r²SCAN run on Mo4Pt3Ir (space group Cmm2, no. 35) finished: density of electronic states g(E) within roughly 0.2 eV on either side of the Fermi level = 0.508 states/eV per atom
B3LYP run on Na2CaSnSTe3 (space group Cm, no. 8) finished: calculated bandgap = 2.20 eV
r²SCAN run on ordered CdS0.25Se0.5Te0.25 (space group R3m, no. 160), -1% biaxial strain in the (10-10) plane finished: ΔE vs. the undeformed cell = 1.277 meV per atom, half-trace of the in-plane stress tensor (compression negative) = -0.699 GPa
MACE-MPA-0 (machine-learned potential) run on YZrP2 (space group P4/mmm, no. 123) finished: V/N = 20.4 Å^3/atom
vdW-DF2 run on Li2TiN2 (space group P-3m1, no. 164), on the lattice of Li2HfN2 finished: calculated direct gap Eg,dir = 1.166 eV
PBEsol run on MgZn4S4Se (space group Imm2) finished: V/N = 20.5 Å^3/atom
BLYP run on Ti3Ir2PdAl3 (space group P-62m, no. 189) finished: formation energy per atom = -0.87 eV atom⁻¹
HSE06+BSE run on Sr2GeO4 (space group Ama2, no. 40) finished: n(589 nm) with excitonic effects = 1.899
HSE06 run on Y2C3N6 (space group C2/m) finished: calculated bandgap = 3.60 eV
PBEsol run on Sr4SnPbO8 (space group C2/m, no. 12) finished: V/N = 15.4 Å^3/atom
HISS run on HfZr2S2Se4 (space group P3m1, no. 156) finished: calculated bandgap = 1.29 eV
PBEsol run on MgCd2Se3 (space group Cc, no. 9) (remark: doubtful) finished: static dielectric constant = 9.5
rev-vdW-DF2 run on α-FeSi2, -1.6% biaxial strain in the (001) plane finished: density of electronic states g(E) within roughly 0.2 eV on either side of the Fermi level = 0.387 states/eV per atom, average vF = 2.654 10⁵ m/s, ΔE vs. the undeformed cell = 7.815 meV per atom, half-trace of the in-plane stress tensor (compression negative) = -6.433 GPa
CHGNet 0.3.0+D3(BJ) (machine-learned potential) run on RbKZnSn (space group P21/m), +1.2% biaxial strain in the (001) plane (remark: doubtful: it relaxed to a cell whose proportions differ from the given one's by over 8%) finished: V/N = 35.2 Å^3/atom
PBEsol run on Y2CuAu (space group Fm-3m, no. 225) finished: wavenumber of the lowest-lying optical phonon at the Brillouin zone centre (negative if imaginary) = 58.73 cm⁻¹
PET-MAD-S 1.6 (machine-learned potential) run on In2Ga3SbAs4 (space group R3m) finished: G_Hill = 30.29 GPa, isotropic Young's modulus in the Voigt–Reuss–Hill (VRH) scheme = 76.80 GPa, stiffness matrix element C11 = 95.89 GPa, stiffness matrix element C12 = 33.78 GPa, stiffness matrix element C13 = 30.36 GPa, stiffness matrix element C33 = 117.0 GPa
HSE06 run on LuSc3In4 (space group I4/mmm, no. 139) finished: wavenumber of the lowest-lying optical phonon at the Brillouin zone centre (negative if imaginary) = 36.29 cm⁻¹
HSE06 run on CsTlIn2Cl4 (space group P2/m, no. 10) finished: calculated bandgap = 3.05 eV
HSE06 run on Al4P3As (space group R3m) finished: calculated bandgap = 2.03 eV
HSE06 run on CaRhP (space group P63/mmc) finished: density of electronic states g(E) within roughly 0.2 eV on either side of the Fermi level = 0.490 states/eV per atom
r²SCAN+D4 run on Ga2SiS (space group I-42d), +2% uniaxial strain along [100], other dimensions held finished: wavenumber of the lowest-lying optical phonon at the Brillouin zone centre (negative if imaginary) = 84.01 cm⁻¹, mean high-frequency relative permittivity = 10.26, directionally averaged long-wavelength refractive index = 3.203
HSE12s run on Ca2CdBi2 (space group Cmc21, no. 36), on the lattice of Sr2CdBi2 finished: calculated bandgap = 0.35 eV
r²SCAN+D3(BJ) run on TiClI3 (space group P63mc, no. 186) finished: calculated direct gap Eg,dir = 2.045 eV
MACE-MPA-0 (machine-learned potential) run on NiAs-type MgSe (space group P63/mmc) finished: V/N = 21.1 Å^3/atom
LAK run on Sc2Se2Te (space group Immm, no. 71), at 4 GPa finished: calculated direct gap Eg,dir = 1.537 eV
LDA run on ordered ScTe0.5Se1.5 (space group P1, no. 1), -3% biaxial strain in the (010) plane finished: ΔE vs. the undeformed cell = 12.09 meV per atom, half-trace of the in-plane stress tensor (compression negative) = -2.659 GPa
SG4 run on Zr3Ga (space group Pm-3n) finished: V/N = 20.2 Å^3/atom
DD-RSH-CAM run on ordered Si0.5Sn0.5 (space group P63mc, no. 186) finished: calculated direct gap Eg,dir = 0.881 eV
PBEsol run on GaBr2I (space group P63/mmc), -1.5% biaxial strain in the (11-20) plane, other dimensions held (remark: doubtful) finished: mean high-frequency relative permittivity = 5.677, directionally averaged long-wavelength refractive index = 2.383
r²SCAN run on Lu2O3 (space group Pbcn, no. 60) finished: density ρ = 10.05 g/cc, average nearest-neighbor distance = 2.182 Å, unit-cell parameter a = 8.138 Å, b-axis lattice constant = 5.619 Å, lattice parameter c = 5.750 Å, average Lu-site bond length (6 nearest neighbors) = 2.244 Å; vs observed: Lu2O3 (Ia-3): density 9.4 g/cm³ (powder)
HSE06 run on ordered Mg0.25Zn0.75S (space group R3m, no. 160), on the lattice of MgZn3Se4 finished: average nearest-neighbor distance = 2.472 Å, average S-site bond length (4 nearest neighbors) = 2.496 Å
RPA@r²SCAN run on SnPtGe (space group F-43m, no. 216) finished: formation energy per atom = -0.31 eV atom⁻¹